DFT results

* Pb5TaSb3O15 (P3m1, trigonal): BLYP average electron effective mass 0.45 m_e
* Co4RhNi (P-6m2, hexagonal): DFT-HSE06 formation enthalpy -0.2 eV/atom
* VTiPtSe6 (P3m1, trigonal), with the lattice vectors of VSnPtSe6: r2SCAN+rVV10 D(E) averaged from about 0.2 eV below to about 0.2 eV above EF 0.402 states/eV per atom, degree of spin polarisation around EF 55.33 %, largest single-site spin moment (m_max) 1.623 Bohr magnetons
* PdNb2Se6 (C2/m, monoclinic): DFT-r2SCAN D(E) averaged from about 0.2 eV below to about 0.2 eV above EF 0.516 states/eV per atom